| compound | space group | method | result | experimental value |
|---|---|---|---|---|
| Na$_{4}$Li$_{5}$B$_{3}$O$_{9}$ | #15 | DFT (r2SCAN) | density 2.41 g/cm³; energy above competing phases -1 meV/atom; cohesive energy 4.99 eV/atom | density = 2.397 g/cm³ (single crystal, X-ray density, X-ray diffraction) |
| Ho$_{5}$Li$_{3}$S$_{8}$ | #166 | DFT (r2SCAN) | density 5.71 g/cm³; energy above competing phases 6 meV/atom; states at Fermi level 0.20 per eV per atom | - |